First-principles data

A complex of silicon on the hafnium site and silicon on the hafnium site in zircon-type HfSiO4 (charge +2, spin 1, about C1 symmetry, nucleus: O with 1 Si at 1.70 Å and 1 Hf at 2.36 Å, with the most spin) was studied in DFT-HSE06, where its Np↑ − Np↓ in the atom's PAW sphere equals 0.705 electrons.
Within r2SCAN on HSE06 geometries, a complex of boron at the silicon position and hafnium at the silicon position in alpha-quartz SiO2 (charge 0, spin 1/2, about C1 symmetry, nucleus: Si with 4 O at 1.61 to 1.63 Å, 3.89 Å from the atom with the most spin) (remark: the isotropic part lacks core polarization) is found to have a Fermi-contact hyperfine coupling a for silicon-29 of 1.57 MHz and a ²⁹Si dipolar hyperfine coupling T (A∥ = a_iso + 2T) of -0.15 MHz.
Within DFT-r2SCAN, a Ge dangling bond (backed by three Ge) near the interface of HfO2 on Ge(001) (0.7 Å into the Ge from interface 2, the lower (001) face of Ge against HfO2, total charge 0, reaction: Ge-H + HF → Ge-F + H2) (remark: one path at one site in one model; an end point may not be fully relaxed; more than one step, with one saddle converged; the path dips below its start; HSE06 and r2SCAN have different tops; only H's modes are counted; not checked against measurements) is found to have a zero-point vibrational energy (ZPVE) correction to the forward barrier height, with H of -0.087 eV, a change in forward barrier height due to zero-point energy, deuterated of -0.061 eV, a ZPE correction to the reverse activation energy (H) of 0.016 eV, a ΔE_ZPE,rev (D) of 0.011 eV, a zero-point vibrational energy (ZPVE) correction to the energy of reaction, with H of -0.102 eV and a ZPE correction to ΔE_rxn with D in place of H of -0.072 eV.
CH2 on Mo(110) with 1.7 preadsorbed C6H6 per nm² (surface cell area 1.75 nm²) was studied in RPBE//rev-vdW-DF2 (remark: the same calculation in rev-vdW-DF2 missed its lab check on clean surfaces), where its energy of formation from CH4(g) and H2(g) equals 0.83 eV.
A complex of tantalum at the hafnium position and zirconium at the hafnium position in monoclinic HfO2 (charge -1, spin 1, about C1 symmetry, nucleus: Ta with 7 O at 2.10 to 2.26 Å, part of the defect and with the most spin) was studied in r2SCAN on HSE06 geometries (remark: transition-metal guests' couplings missed their lab check; the orbital term is left out, and may be large; the isotropic part lacks core polarization; in a test radical the isotropic part was over 25% off the all-electron value), where its dipolar hyperfine coupling constant of ¹⁸¹Ta (T in A∥ = a_iso + 2T) equals -15.9 MHz.
Within DFT-HSE06, a complex of titanium at the silicon position and nitrogen at an interstitial site in 4H-SiC (space group P6_3mc) (4H polytype, charge 0, spin 1/2, on the quasi-cubic site of Si, about Cs symmetry, nucleus: Si with 4 C at 1.85 to 1.90 Å, 4.14 Å from the atom with the most spin, mean of 2 alike) (remark: the isotropic part lacks core polarization) is found to have a Fermi-contact hyperfine coupling a for silicon-29 of -9.20 MHz and a ²⁹Si dipolar hyperfine coupling T (A∥ = a_iso + 2T) of -1.52 MHz.
Within DFT-r2SCAN, Ga on Ta's site in ferroelectric LiTaO3 (space group R3c) is found to have a gallium Bader net charge at a total defect charge of +2 of 2.04 e.
Within optB86b-vdW on r2SCAN geometries, molybdenum at an interstitial site in titanium silicide TiSi (space group Pnma) (remark: not checked against measurements; it pushes an atom of Si off its site) is found to have a Mo defect formation energy (reference: elemental bulk Mo) of 5.22 eV.